Computed values

According to PET-MAD-S 1.6 (machine-learned potential), the tetragonal HfPdCu(110) surface (space group I4mm, no. 107) (14.3 Å film) has a surface energy of 1.7 J/m2.

At the HSE06 level, the cubic Sr2AuSb(110) surface (space group Fm-3m, no. 225) (11.0 Å film) shows a surface energy of 0.5 J/m2.